First-principles data

Compound & Space group & Case & Method & Result \\
\hline
monoclinic C2Br3N & P2_1/c & at p = 1.5 GPa & GAM & conduction-band effective mass 2.18 m₀ \\
Cs3KRb2O6 & Imm2 & - & DFT-PBEsol & hole conductivity effective mass (directional harmonic mean) 1.909 m₀ \\
rhombohedral Sr4Pd2Au & R-3m & - & PET-OMAD-S (machine-learned potential) & cell volume per atom 29 A^3/atom \\
hexagonal TiNbAlC & P6_3mc & - & DFT-PBEsol & cell volume per atom 14 A^3/atom \\